DFT results

r2SCAN+rVV10 predicts that a Pt atom (in C2H6Pt; bonded to 2 C, and to 2 Si and 2 Ni of the surface) of reacted Pt(MeCp)Me3 (split into C2H6Pt (on Ni and Si), C6H7 (on Ni and Si) and CH3 (on Si)) on pristine NiSi(010) in the Pnma setting with b as the smallest lattice parameter (areal coverage of 0.89 per square nanometer) (remark: the thin slab distorts; the surface is metastable, as it has a lower form; other products may be lower) has a shortest bond length Pt-C of 2.10 Å, a longest bond length Pt-C of 2.19 Å, a shortest bond length Pt-Si (to the surface) of 2.30 Å, a longest bond length Pt-Si (to the surface) of 2.37 Å, a shortest bond length Pt-Ni (to the surface) of 2.58 Å and a longest bond length Pt-Ni (to the surface) of 2.77 Å.